Simulation summary

compound & symmetry & system & method & result \\
\hline
ordered Zn₀.₅Cd₀.₅SbP & P1 & - & SG4 & volume 24 Å³/atom \\
PtCuRu₂O₈ & Immm & under biaxial strain of -1.5% in the (100) plane, other dimensions fixed & r2SCAN meta-GGA & density of states within about 0.4 eV of the Fermi level 0.578 states/eV per atom; energy relative to the unstrained cell 7.309 meV/atom; mean in-plane stress, positive in tension -7.846 GPa \\